Computed values

According to GGA-PBEsol, Pd4RhSc5 [P4/mmm] has a lowest zone-center optical phonon frequency (negative if imaginary) of 51.02 cm^-1. At the GGA-PBEsol level, AgAu2GeSr [Imm2] shows a lowest zone-center optical phonon frequency (negative if imaginary) of 34.50 cm^-1.